Computed values

Q: What does PET-OMat-S (machine-learned potential) give for rhombohedral GaAl2Ge [R3m]?
A: The frequency of the lowest Γ-point optical mode (negative values denote imaginary frequencies) is 123.0 cm-1.

Q: What does PET-OMat-S (machine-learned potential) give for NbAu [Pmma]?
A: The frequency of the lowest Γ-point optical mode (negative values denote imaginary frequencies) is 83.42 cm-1.

Task: estimate the PET-MAD-S 1.6+D3(BJ) (machine-learned potential) result for orthorhombic Rb2PdF3I [Amm2].
Answer: frequency of the lowest Γ-point optical mode (negative values denote imaginary frequencies) 44.47 cm-1

Task: estimate the r²SCAN result for CoSbS [Pmn21] (on the lattice of CoAsS).
Answer: frequency of the lowest Γ-point optical mode (negative values denote imaginary frequencies) 134.3 cm-1

Q: What does PET-MAD-S 1.6 (machine-learned potential) give for trigonal Al6NP5 [P3m1]?
A: The frequency of the lowest Γ-point optical mode (negative values denote imaginary frequencies) is 69.42 cm-1.

Q: What does SOGGA give for trigonal barium disilicide (-0.75% biaxial strain in the (10-10) plane)?
A: The frequency of the lowest Γ-point optical mode (negative values denote imaginary frequencies) is 151.1 cm-1.

Task: estimate the HSE06 result for orthorhombic MgCd2S2Se [Imm2] (at 2 GPa).
Answer: frequency of the lowest Γ-point optical mode (negative values denote imaginary frequencies) 50.29 cm-1

Task: estimate the r²SCAN result for tetragonal In7PSb6 [I-4m2].
Answer: frequency of the lowest Γ-point optical mode (negative values denote imaginary frequencies) 29.39 cm-1, direction-averaged lattice contribution to the thermal conductivity at 300 K 9.585 W/mK, κ_L (⊥ c, 300 K) 11.01 W/mK and direction-averaged lattice contribution to the thermal conductivity at 300 K with every element isotopically pure 9.631 W/mK

Task: estimate the PBEsol result for WAlO4 [C2/m] (+2% biaxial strain in the (001) plane).
Answer: frequency of the lowest Γ-point optical mode (negative values denote imaginary frequencies) 144.7 cm-1

Q: What does PBEsol give for MgZr3N [Pmmm] (-3.6% uniaxial strain along [100], other dimensions held)?
A: The frequency of the lowest Γ-point optical mode (negative values denote imaginary frequencies) is 127.6 cm-1.

Q: What does HISS+SOC give for tetragonal Ti3NbIn2 [P4/mmm] (at 10 GPa)?
A: The frequency of the lowest Γ-point optical mode (negative values denote imaginary frequencies) is 106.6 cm-1.

Q: What does PBEsol give for tetragonal BaPt2Zn2 [I4/mmm] (at 3 GPa)?
A: The frequency of the lowest Γ-point optical mode (negative values denote imaginary frequencies) is 59.50 cm-1.

Task: estimate the PBEsol result for RhCu8 [I4/mmm].
Answer: frequency of the lowest Γ-point optical mode (negative values denote imaginary frequencies) 140.2 cm-1

Q: What does r2SCAN+D3(BJ) give for trigonal Hf2TaSe4Te2 [P3m1] (+1% uniaxial strain along [1-100])?
A: The frequency of the lowest Γ-point optical mode (negative values denote imaginary frequencies) is 17.58 cm-1.

Q: What does PBEsol give for hexagonal YInCO [P6_3mc]?
A: The frequency of the lowest Γ-point optical mode (negative values denote imaginary frequencies) is 56.41 cm-1.

Task: estimate the r2SCAN+D3(BJ)-ATM result for tetragonal LaAgOSe [P4/nmm] (+2% uniaxial strain along [001], other dimensions held).
Answer: frequency of the lowest Γ-point optical mode (negative values denote imaginary frequencies) 39.09 cm-1, average electronic part of the relative permittivity 6.697 and directionally averaged long-wavelength refractive index 2.588

Task: estimate the r2SCAN+rVV10 result for monoclinic SrGe2Cl6 [C2/m].
Answer: frequency of the lowest Γ-point optical mode (negative values denote imaginary frequencies) -85.61 cm-1

Q: What does SOGGA give for zinc selenide (-1.5% uniaxial strain along [001])?
A: The frequency of the lowest Γ-point optical mode (negative values denote imaginary frequencies) is 213.6 cm-1.

Q: What does PBEsol give for fluorite-type strontium fluoride?
A: The frequency of the lowest Γ-point optical mode (negative values denote imaginary frequencies) is 215.2 cm-1.

Task: estimate the SevenNet-l3i5 (machine-learned potential) result for monoclinic CdIn2GeSbAs3 [Cm].
Answer: frequency of the lowest Γ-point optical mode (negative values denote imaginary frequencies) 47.01 cm-1

Task: estimate the MACE-MPA-0 (machine-learned potential) result for AgCdAsO4 [I-4].
Answer: frequency of the lowest Γ-point optical mode (negative values denote imaginary frequencies) 27.99 cm-1

Q: What does N12 give for tetragonal Ag2Pd3Zn [P4/mmm]?
A: The frequency of the lowest Γ-point optical mode (negative values denote imaginary frequencies) is 106.0 cm-1.

Q: What does PET-OMAD-S (machine-learned potential) give for tetragonal SrMgIn2Al [I-4m2]?
A: The frequency of the lowest Γ-point optical mode (negative values denote imaginary frequencies) is 59.39 cm-1.

Task: estimate the r²SCAN result for rhombohedral BeCd4SSe4 [R3m].
Answer: frequency of the lowest Γ-point optical mode (negative values denote imaginary frequencies) 25.05 cm-1, average electronic part of the relative permittivity 6.146 and directionally averaged long-wavelength refractive index 2.479